r2SCAN+U run on FeMnYO5 (Pbam) (remark: without scattering by spins) finished: lattice thermal conductivity along a at 300 K by the Boltzmann equation in r2SCAN+U = 7.10 W/(m K), lattice thermal conductivity along b at 300 K by the Boltzmann equation in r2SCAN+U = 10.24 W/(m K), lattice thermal conductivity along c at 300 K by the Boltzmann equation in r2SCAN+U = 12.42 W/(m K), lattice thermal conductivity in its best direction at 300 K by the Boltzmann equation in r2SCAN+U = 12.42 W/(m K), mean lattice thermal conductivity with one isotope of each element at 300 K by the Boltzmann equation in r2SCAN+U = 9.96 W/(m K)
G0W0@r2SCAN (with r2SCAN's spin-orbit coupling added) run on ZnSrO2 (Pmc21) finished: calculated least direct gap by G0W0 with spin-orbit coupling = 3.53 eV, calculated excess of the least direct gap over the band gap by G0W0 with spin-orbit coupling = 0.00 eV
DFT (r2SCAN) run on LSO (Lu2SiO5) finished: lattice thermal conductivity along a at 300 K by the Boltzmann equation in r2SCAN = 3.65 W/(m K), lattice thermal conductivity along b at 300 K by the Boltzmann equation in r2SCAN = 3.66 W/(m K), lattice thermal conductivity along c at 300 K by the Boltzmann equation in r2SCAN = 3.38 W/(m K), free path beyond which half of the heat is carried at 300 K by the Boltzmann equation in r2SCAN = 35.6 nm, mean lattice thermal conductivity with one isotope of each element at 300 K by the Boltzmann equation in r2SCAN = 3.51 W/(m K), share of the heat-carrying phonons' scattering that is by four-phonon collisions at 300 K by the Boltzmann equation in r2SCAN = 7.3 %; vs experiment: thermal conductivity 4.9 W/(m K) (monoclinic, single crystal, 303 K, undoped)
HSE06+D3 run on PdSeO4 (C2/c) finished: volume = 14.1 Å³/atom
DFT (r2SCAN) run on Zn5Sr (Pnma), (201) surface plane finished: surface energy = 0.98 J/m2
DFT-PBEsol run on TlPd2Se3 (P-3m1), temperature: 300 (remark: without scattering by electrons) finished: lattice thermal conductivity in its best direction at 300 K by the Boltzmann equation in PBEsol = 1.96 W/(m K), mean lattice thermal conductivity with one isotope of each element at 300 K by the Boltzmann equation in PBEsol = 1.57 W/(m K), lattice thermal conductivity along a at 300 K by the Boltzmann equation in PBEsol = 1.96 W/(m K), lattice thermal conductivity along b at 300 K by the Boltzmann equation in PBEsol = 1.96 W/(m K), lattice thermal conductivity along c at 300 K by the Boltzmann equation in PBEsol = 0.70 W/(m K)
phonons at Γ and the response to a field (r2SCAN) run on ordered Mg0.25Zn0.75O (Cm) finished: static permittivity, as AMSET was given it = 8.0, polar phonon's effective energy = 73 meV
Meep, on r2SCAN run on Rh2NpLi (Fm-3m) finished: wire-grid extinction ratio at 365 nm = 33.1 dB, wire-grid transmittance at 365 nm = 66 %
hybrid DFT (HSE06) run on CuCa2LiN2 (P42/mnm) finished: calculated band gap = 2.12 eV
r2SCANh run on SbAsSe3 (Pnma) finished: volume = 27.3 Å³/atom
Boltzmann equation in r2SCAN+rVV10 run on MgCdZn2Te4 (I-42m) finished: share of the lattice thermal conductivity that is tunnelling between modes at 300 K by the Boltzmann equation in r2SCAN = 1.43 %, ratio of the best direction's lattice thermal conductivity to the worst's at 300 K by the Boltzmann equation in r2SCAN = 1.13, lattice thermal conductivity in r2SCAN with dispersion forces at 300 K in the worst direction = 5.77 W/(m K), mean width of the phonons, as a share of their frequency, at 300 K by the Boltzmann equation in r2SCAN = 1.15 %, mean lattice thermal conductivity at 300 K by the Boltzmann equation in r2SCAN = 6.25 W/(m K)
DFT (r2SCAN) run on Al2CuMn (I4/mmm) finished: density = 5.33 g/cm³, energy above competing phases = 66 meV/atom, cohesive energy = 3.79 eV/atom, states at Fermi level = 0.44 per eV per atom